DFT results

- K2MnI5 [I4mm, no. 107], neutral missing Mn atom, 32-atom cell: r2SCAN total spin magnetic moment of the cell 13 Bohr magnetons, maximum atom-resolved spin moment 4.422 Bohr magnetons
- Ni2Ge3O8 [C2/m], (100) surface, 9.4 Å film: r2SCAN surface energy σ 0.6 J/m^2
- MgZn2Se2Te [Imm2], (100) surface, 6.2 Å film: LDA E_vac − E_VBM 5.9 eV
- Cs2HfCl4Br2 [C2/m, no. 12], (001) surface, 12.2 Å film: HSE06 surface energy σ 0.0 J/m^2